We ran r2SCAN meta-GGA on Rb2NaIrCl6 (Fm-3m) and found that its mean atomic volume is 26.1 Å³/atom.